Calculated properties

| Compound | Symmetry | System | Theory | Strain normal to the (110) plane [%] |
|---|---|---|---|---|
| tetragonal Cr1 Mn1 Pt6 | P4/mmm, tetragonal | biaxially strained by -1% in the (110) plane | DFT (r2SCAN) | 1.048 |
| tetragonal Ba2 F2 O2 Pt1 | I4/mmm, tetragonal | biaxially strained by -3.6% in the (110) plane | DFT (r2SCAN) | 3.124 |